According to transition-state theory on HSE06-D3(BJ)//r²SCAN+rVV10, the reaction Si2H6(g) + Cl* → SiH3* + SiH3Cl(g) (exchange with a surface group; the two bonds swap partners) at a surface Sn atom next to Ge on chlorine-covered germanium (001) 2×1 surface (2.56 nm² slab cell) (remark: not checked against measurements) has a base-10 logarithm of the per-site rate (s⁻¹, per free site) of barrier crossing from the gas at 1 Torr and 300 °C of -12.7, a base-10 logarithm of the per-site rate (s⁻¹, per free site) of barrier crossing from the gas at 1 Torr and 400 °C of -10.6, a base-10 logarithm of the per-site rate (s⁻¹, per free site) of barrier crossing from the gas at 1 Torr and 500 °C of -9.0, a log k (base 10, s⁻¹) referenced to the adsorbed state, T = 300 °C of -4.5, a log k (base 10, s⁻¹) referenced to the adsorbed state, T = 400 °C of -2.0 and a log k (base 10, s⁻¹) referenced to the adsorbed state, T = 500 °C of -0.1. According to transition-state theory on RPBE with r²SCAN+rVV10's prefactor, a single Ag adatom at an A step (with a square microfacet) of Al(111) (remark: the same calculation in r2SCAN+rVV10 missed its lab check on barriers; only a scale, as the barrier is under 3 kT) has a terrace diffusion hop rate per path at 100 °C of 8.5e+10 s⁻¹, a terrace diffusion hop rate per path at 250 °C of 1.9e+11 s⁻¹ and a terrace diffusion hop rate per path at 400 °C of 2.9e+11 s⁻¹.